revTPSS gives a (11-20) slab of rhombohedral NaTaN2 (space group R-3m) (slab thickness = 9.3 Å) an electron affinity of 2.15 eV.